crystal & system & theory & remark & result \\
\hline
Pca2_1 Hf0.5Zr0.5O2 (010) slab in vacuum (12 cation layers) & bare faces, alternately stacked Hf and Zr planes, polar direction parallel to c & r2SCAN+rVV10 & not checked against measurements & average surface M–O_2c bond length 1.98 angstrom; average Bader charge on surface O atoms bonded to 2 cations -1.23 e; average surface M–O_4c bond length 2.22 angstrom; average Bader charge on surface O atoms bonded to 4 cations -1.37 e \\
unsupported 3-cation-layer ZrO2 (201) slab cleaved from the antipolar Pbca phase & Miller indices referred to a 10.1 × 5.3 × 5.1 Å cell, clean surface & r2SCAN+rVV10 & not checked against measurements; the film left that phase as it relaxed, and what it became depends on the search & average surface M–O_2c bond length 2.03 angstrom; average Bader charge on surface O atoms bonded to 2 cations -1.29 e; average surface M–O_3c bond length 2.16 angstrom; average Bader charge on surface O atoms bonded to 3 cations -1.30 e \\
a free-standing (001) film of 6 cation layers cut from monoclinic (P21/c) HfO2 & 1×2 cell, bare & r2SCAN+rVV10 & not checked against measurements & average surface M–O_2c bond length 1.97 angstrom; average Bader charge on surface O atoms bonded to 2 cations -1.23 e; average surface M–O_3c bond length 2.10 angstrom; average Bader charge on surface O atoms bonded to 3 cations -1.32 e; average surface M–O_4c bond length 2.23 angstrom; average Bader charge on surface O atoms bonded to 4 cations -1.38 e \\